| crystal | space group | case | theory | remark | result |
|---|---|---|---|---|---|
| Zr3AlN (zirconium aluminum nitride) | Cmcm | - | LAK | - | average DOS within approximately ±0.2 eV of the Fermi level 0.493 states/eV per atom |
| Hf2MoCN2 | P3m1 | constrained to the Ti2MoCN2 lattice | LAK | - | average DOS within approximately ±0.2 eV of the Fermi level 0.287 states/eV per atom |
| HfVN2 (hafnium vanadium nitride) | P4/mmm | - | DFT (PBEsol) | - | average DOS within approximately ±0.2 eV of the Fermi level 0.720 states/eV per atom; avg. Fermi velocity vF 4.056 10⁵ m/s |
| CoPt2RuSi4 (cobalt platinum ruthenium silicide) | Pm | at 6 GPa | LDA (VWN) | - | average DOS within approximately ±0.2 eV of the Fermi level 0.296 states/eV per atom; maximum atom-resolved spin moment 0.000 μ_B |
| LaB6 | Pm-3m | on the lattice of EuB6 | r2SCAN meta-GGA | - | average DOS within approximately ±0.2 eV of the Fermi level 0.125 states/eV per atom |
| CsCl-type AlCo | - | - | DFT-LDA | - | average DOS within approximately ±0.2 eV of the Fermi level 0.445 states/eV per atom |
| Ca3Zr3Sn2C2 | P-4m2 | +1% biaxial strain in the (100) plane, other dimensions held | SCAN | - | average DOS within approximately ±0.2 eV of the Fermi level 0.501 states/eV per atom |
| Nb-Ru-Al compound Nb3Ru2Al3 | Pmm2 | - | revTPSS | - | average DOS within approximately ±0.2 eV of the Fermi level 0.622 states/eV per atom |
| Ac2ZnSn | Fm-3m | -1% biaxial strain in the (001) plane | r2SCAN meta-GGA | - | average DOS within approximately ±0.2 eV of the Fermi level 0.782 states/eV per atom; avg. Fermi velocity vF 3.949 10⁵ m/s; E_strained − E_unstrained 0.972 meV/atom; mean in-plane stress σ∥ (positive = tensile) -0.469 GPa |
| Ge2Ga2Se5 | P-3m1 | - | MS2 | - | average DOS within approximately ±0.2 eV of the Fermi level 0.139 states/eV per atom |
| Ta2Si3C4Ge | P3m1 | - | rSCAN | - | average DOS within approximately ±0.2 eV of the Fermi level 0.434 states/eV per atom |
| Au4PbSiP4 | Amm2 | - | DFT (PBEsol) | - | average DOS within approximately ±0.2 eV of the Fermi level 0.315 states/eV per atom |
| Ag4VO4 (silver vanadium oxide) | I-4 | - | DFT (PBEsol) | doubtful | average DOS within approximately ±0.2 eV of the Fermi level 0.227 states/eV per atom |
| MnFeB8 (manganese iron boride) | C2/m | constrained to the MoFeB8 lattice | PBE+rVV10L | - | average DOS within approximately ±0.2 eV of the Fermi level 0.177 states/eV per atom; spin polarisation near the Fermi level -10.46 %; maximum atom-resolved spin moment 0.598 μ_B |
| WS3 (tungsten sulfide) | Pm-3m | - | GFN1-xTB (tight binding) | - | average DOS within approximately ±0.2 eV of the Fermi level 0.404 states/eV per atom; avg. Fermi velocity vF 2.758 10⁵ m/s; ΔE (vs. P4/nmm phase) 24.24 meV/atom |
| PtSTe | P3m1 | at 1.5 GPa | r2SCAN meta-GGA | - | average DOS within approximately ±0.2 eV of the Fermi level 0.227 states/eV per atom; avg. Fermi velocity vF 4.732 10⁵ m/s |